NH3 adsorbed on hydroxylated monoclinic HfO2(001) with 7.6 × 10¹⁴ bridging OH per cm² (adsorbed as the whole molecule, 0.95 per square nanometre) was studied in HSE06-D3//r2SCAN+rVV10 (remark: not checked against measurements), where its Ead (negative values indicate attraction to the surface) equals -1.13 eV.

the short-circuited TiN(111)/wz-AlN(0001)/TiN(111) heterostructure with each electrode terminated by its Ti plane (film: 16 cation layers, single domain, electrodes: cubic (B1) TiN strained to film, interfaces: abrupt) was studied in r2SCAN+rVV10 (remark: not checked against measurements; sensitive to spin), where its out-of-plane internal field E_int in the film (positive if parallel to the polarization) equals 1.0 MV/cm.

Within LAK on r2SCAN geometries, an O atom (bonded to 4 In; 3.38 Å from the defect) at an O vacancy (charge 0; the missing O was bonded to 2 In, 1 Ga and 1 Zn; nearest metals Ga at 1.4 Å, Zn at 1.6 Å, In at 2.5 Å, In at 2.9 Å and Ga at 3.1 Å) in amorphous InGaZnO4 of low density (5.53 g/cm³) (remark: such values missed their lab check; a learned potential made the glass) is found to have a ¹⁷O C_Q of 2.47 MHz.

The etch step (*Ge)2(*SiH)GeH + H2O2(g) → (*Ge)(*SiH)GeH(OH) + *Ge(OH) (H2O2 breaking the Ge-Ge back bond) on 2×1-reconstructed Si0.5Ge0.5(100) surface, one H per dimer atom (1.22 nm² slab cell) was studied in rev-vdW-DF2//r2SCAN+rVV10 (remark: r2SCAN+rVV10 missed its lab check on barriers; a higher saddle may lie on the way; a lower path may exist; a structure isn't fully relaxed; one random arrangement of the alloy; other bonds change too; the etchant has already bound at the start; the saddle covers only part of the step; the saddle may be that of another motion), where its reverse barrier from an intermediate equals 4.96 eV.

Within GGA-PBEsol, the Li adatom on Li-terminated L12 Al3Li(100) (topmost atoms moved to the most favorable positions found, as-cut periodicity retained) (remark: not checked against measurements; this form of the face wouldn't be stable in equilibrium) is found to have an effective formation energy at 300 °C relative to the stoichiometric bulk crystal of 0.18 eV.

[CeBr(H2O)8]²⁺ in aqueous solution (tricapped trigonal prismatic, doublet) was studied in B3LYP-D4/C-PCM with no outer waters, where its d(Ce–Br) equals 3.121 Å, its d_min(Ce–OH2) equals 2.582 Å and its largest Ce–Ow bond distance equals 2.621 Å.

SiH3(NiPr2) adsorbed on bare cubic TaN(100), distorted (coverage 0.65 per nm², intact) was studied in r2SCAN+rVV10 (remark: the thin slab distorts; the surface is metastable, as it has a lower form; at best metastable, as a reacted form is lower in r2SCAN+rVV10), where its net atoms-in-molecules (Bader) charge on the adsorbate equals 0.16 e and its adsorbate-induced work-function shift, Δφ equals -0.33 eV.

Within B2GP-PLYP-D3(BJ)//ωB97X-D3(BJ), the gas-phase dissociative electron attachment e⁻ + PbBr → Pb + Br⁻ (remark: not checked against measurements; an atom's spin-orbit lowering may be too small) is found to have a thermochemical onset at 0 K of -0.35 eV.